First-principles data

a-InGaZnO4 (cooling rate 270 K/ps), Zn atom (bonded to 4 O; 3.18 Å from the defect) at interstitial H (charge -1; as a hydroxyl; nearest metals Ga at 2.3 Å, Ga at 2.3 Å, Zn at 2.4 Å, Zn at 2.5 Å and In at 3.2 Å)
functional: LAK on r2SCAN geometries
remark: such values missed their lab check; a learned potential made the glass; metals trap two of the electrons, and in HSE06 such forms are almost never as stable as charge +1; includes a lasting rearrangement of the glass
⁶⁷Zn quadrupolar coupling constant C_Q: -21.0 MHz